DFT results

Compound; Symmetry; Functional; Remark; Enthalpy of formation [eV atom⁻¹]
Ga4Al4Sb3As5; No. 6; MACE-MPA-0 (machine-learned potential); -; -0.30
PtNi3Al4 intermetallic; No. 146; r²SCAN; doubtful: it includes the strain energy of another functional's geometry; -0.75
ordered RuGe0.5Si0.5; No. 4; PBEsol; -; -0.49
CaHgBiF (calcium mercury bismuth fluoride); No. 129; SCAN; doubtful: it includes the strain energy of another functional's geometry; -1.63